Task: estimate the r2SCAN with HSE06 band edges result for Ni on Ga's site in hexagonal Ga2S3 (space group P61) (site 6a at 0.02 0.36 0.66, in the growth that favours it most).
Answer: E_form at the VBM (q = +2) 1.73 eV, E_form at the VBM (q = +1) 1.03 eV, E_form at the VBM (q = 0) 1.17 eV, E_form at the VBM (q = -1) 2.02 eV, E_form at the VBM (q = -2) 4.43 eV and E_form at the VBM (q = -3) 7.55 eV

Task: estimate the r2SCAN+rVV10 with HSE06 band edges result for Sn replacing In in CuAu-I ordered InGaAs2 (in the growth that favours it most).
Answer: defect formation energy at mid-gap -0.11 eV

Task: estimate the DFT (r2SCAN) result for the (100) face of Mn3FeB4 (space group Pm) (a half layer of MnB termination above FeB and, on the other side, a half layer of MnB termination above MnB and MnB).
Answer: average surface energy 2.95 J/m^2 and isotropic part of the mean tensile surface stress 1.9 N/m

Task: estimate the r2SCAN with HSE06 band edges result for Mg on Y's site in YF3 (space group P63/m) (in the growth that favours it most).
Answer: defect formation energy at mid-gap -0.62 eV

Q: What does DFT (r2SCAN) give for the (001) face of MgTeO4 (space group P2/c) (O termination above O and MgTe, from the bulk band edges)?
A: The ionisation energy is 8.02 eV.

Task: estimate the DFT (r2SCAN) result for the (100) surface of witherite (BaCO3) (space group Pnma) (ending in CO3 over 2 Ba).
Answer: surface energy 0.47 J/m^2

Q: What does r2SCAN with HSE06 band edges give for La replacing Sr in Sr2GaTaO6 (space group I4/m) (in the growth that favours it most) (remark: further charges may be stable)?
A: The defect formation energy at mid-gap is -0.62 eV.

Q: What does r2SCAN with HSE06 band edges give for Al replacing Zn in BaZnP2O7 (space group P-1) (in the growth that favours it most)?
A: The E_form at the VBM (q = +1) is -3.13 eV, the E_form at the VBM (q = 0) is 2.20 eV and the E_form at the VBM (q = -1) is 8.23 eV.

Q: What does DFT (r2SCAN) give for a disordered solid solution of ZnxSn1−xO (x = 0.933) (space group P63mc) (remark: The cell didn't keep the structure that is given, since its atoms moved up to 1.1 Å from their sites, so its values are those of a distorted form; The semilocal gap was 0.29 eV narrower at other k-points than at the end members' valleys, so the gap is too wide by about that)?
A: The formation energy is -1.57 eV/atom.

Task: estimate the hybrid DFT (HSE06) result for the (101) surface of Cu2GaBSe4 (space group I-4) (ending in Se over Ga, from the bulk band edges).
Answer: ionisation energy 5.57 eV

Task: estimate the DFT (r2SCAN) result for an isolated Ta impurity in TiW7 (space group Im-3m) (remark: it replaces Ti).
Answer: enthalpy of solution at saturation -0.07 eV and volume difference relative to the pure host 2.3 Å³ per solute atom

Task: estimate the DFT (r2SCAN) result for the (10-10) surface of Ti6In2N (space group P-3m1) (ending in TiIn over 2 Ti).
Answer: electron work function 4.38 eV

Q: What does DFT (r2SCAN) give for the (100) surface of Cu2HgIn2S5 (space group Cm) (ending in CuS over InS and, on the other side, ending in HgS over In)?
A: The average surface energy is 0.52 J/m^2 and the isotropic part of the mean tensile surface stress is -0.1 N/m.

Q: What does r2SCAN+rVV10 with HSE06 band edges give for Cl replacing O in C3H12NNaO8P2 (space group P-1) (site 2i at 0.36 0.3 0.97, in equilibrium with the phases into which the crystal would decompose)?
A: The E_form at the VBM (q = +1) is -2.00 eV and the E_form at the VBM (q = -1) is 4.42 eV.

Q: What does hybrid DFT (HSE06) give for the complex formed by S replacing O and Sn replacing Hf in m-HfO2 (remark: the host may rearrange around S_O–Sn_Hf(+6); S_O–Sn_Hf(+6) may not be converged; a level of S_O–Sn_Hf may be missing)?
A: The charge-state transition level (+4/+6) referenced to the VBM is 0.92 eV and the charge-state transition level (+4/+6) under the CBM is 4.76 eV.

Task: estimate the r2SCAN with HSE06 band edges result for a La antisite on the W site in RbLaW2O8 (space group C2/m) (site 4h at 0 0.34 0.5).
Answer: number of unpaired spins in charge state 0 1, number of unpaired spins in charge state -1 0.00, number of unpaired spins in charge state -2 1 and number of unpaired spins in charge state -3 0.00